DFT results

1. Ge3Ni2Zn [R-3m, #166], (0001) facet, spin-paired calculation: DFT (r2SCAN) work function φ 4.76 eV
2. OsIr2 [Cmcm], (310) surface: r²SCAN+rVV10 work function φ 5.47 eV